Computed values

[HSE06 hybrid DFT] Pd2Se3 (palladium selenide) (R-3c, No. 167), neutral palladium on the selenium site, supercell of 30 atoms: density of states N(E) averaged over approximately EF ± 0.4 eV = 0.407 states/eV per atom
[vdW-DF-cx] Sr2MgGa3Sn4 intermetallic (C222, No. 21), bismuth-for-tin substitution (site 1 of 3), on 1 of 12 sublattice sites: density of states N(E) averaged over approximately EF ± 0.4 eV = 0.347 states/eV per atom